* AgMgZn$_4$ (P$\bar{6}$, no. 174): HSE06 (remark: doubtful: the cell and its end members may not have kept one structure) ΔE$_{mix}$ vs. P$\bar{6}$2m AgZn$_5$ and P$\bar{6}$2m AgMg$_5$ -24.41 meV/atom